DFT results

At the optB86b-vdW level, a parallel-stacked MgBr₂ (top)/GaSe (bottom) bilayer in the AbbA CaB configuration (sites lettered from the bottom, anions in capitals, strained to a common lattice) (remark: not checked against measurements; sensitive to the choice of valence shells) shows an energy relative to AbbA BcA stacking of 0.44 meV per unit cell and an interlayer spacing between the facing atomic planes of 3.268 Å.